Simulation summary

Crystal	Space group	Case	Functional	Remark	Result
Sr9P5N12	#12	-	HSE	-	energy of formation -1.0 eV per atom
PtAg3	#166	-	r²SCAN	-	energy of formation 0.0 eV per atom
Cs2NaP	P63/mmc	-	LAK	-	density 3.37 g/cm³
CaPt2P2	#139	-	r2SCAN+rVV10	-	energy of formation -0.8 eV per atom
K2LiOsO6	#42	-	r²SCAN	-	energy of formation -1.4 eV per atom
MgCoMnF6	#12	-	r2SCAN+U	-	volume 12 Å³ per atom
LiAlSeBr2	#9	-	r²SCAN	-	calculated band gap 4.1 eV
ThMn2H6	#44	-	r²SCAN	-	density 7.10 g/cm³; energy above competing phases 61 meV/atom; cohesive energy 3.19 eV/atom; states at Fermi level 0.15 per eV per atom
Tl2Ni3F8	#166	-	r2SCAN+rVV10	-	volume 16 Å³ per atom
Rb2CrHf2O6	#12	-	r²SCAN	-	volume 16 Å³ per atom
Bi3O3SF	#107	-	r2SCAN+rVV10	-	calculated band gap 1.0 eV
HoScO2Cl2	Pmmn	-	HSE	4f levels left out	calculated band gap 4.5 eV
Ta4MnB5	#63	compare: mixture	LDA	-	volume in LDA 10.35 Å³ per atom; formation energy in LDA -0.744 eV per atom; largest moment on an atom in LDA 1.69 μB
Mn7O12	#12	-	r2SCAN+U	-	density 4.40 g/cm³; energy above competing phases 74 meV/atom
calcite-type CrBO3	-	-	HSE	-	net moment 0.0 μB per atom
LiFeS2	#122	-	HSE	-	calculated band gap 2.6 eV